Simulation summary

compound & space group & case & functional & remark & result \\
\hline
hexagonal iron monogermanide & P6/mmm, #191 & Cr incorporated on the Fe sublattice (Cr_{Fe}), 1 of 18 replaced & HSE12 & doubtful & M_tot per cell 44.88 Bohr magnetons \\
KCO₂H(100) slab & Cmcm, #63 & t_film = 11.7 Å & r²SCAN+D3(BJ) & - & ionization potential 7.1 eV \\
LaRh2GaGe & I4mm & In substituting for Ga, 1 in 5 & hybrid DFT (HSE06) & - & density of states within about 0.4 eV of the Fermi energy 0.384 states/eV per atom \\
Al₃As₃InSb(11-20) slab & P3m1, #156 & t_film = 6.2 Å & N12-SX & - & ionization potential 5.4 eV \\
FePtNi4 & P2/m & - & DFT (r2SCAN) & - & magnetic moment per atom 1.1 Bohr magnetons per atom \\
A15 Nb₃Si & - & Ru incorporated on the Nb sublattice (Ru_{Nb}), 1 of 24 replaced & DFT (r2SCAN) & - & energy of substitution -0.8 eV \\
CuAsO4 & I41md & (110) surface, 4.5 Å film & v2-sregTM & - & ionization potential 8.2 eV \\
FeRu₅Sc₆ & Immm, #71 & neutral Fe-on-Ru antisite (Fe_{Ru}) (site 3 of 3), 24-atom host supercell & DFT-PBEsol & - & density of states within about 0.4 eV of the Fermi energy 1.026 states/eV per atom; spin polarisation in the vicinity of the Fermi level -42.57 %; M_tot per cell 5.104 Bohr magnetons; maximum spin magnetic moment on a single atom 1.750 Bohr magnetons \\